First-principles data

Formula, Case, Theory, Remark, Core-level Si 2p binding-energy shift (relative to the mean line inside the Si) [eV], Initial-state part of the Si 2p shift (relative to the mean line inside the Si) [eV], Final-state (screening) part of the Si 2p shift (relative to the mean line inside the Si) [eV]
SiO2-covered Si(001) strained by 1.5% in biaxial compression, Si atom (bonded to 4 O at 1.61 to 1.62 Å; 5.9 Å into the amorphous SiO2 from the interface) in a stack, PBEsol ΔSCF on HSE06 geometries, atoms' shifts narrowly missed their lab check; one small model of the interface; the frozen core made Si's shifts 12% too large in test molecules; includes this model's interface dipole, 3.88, 1.53, 2.35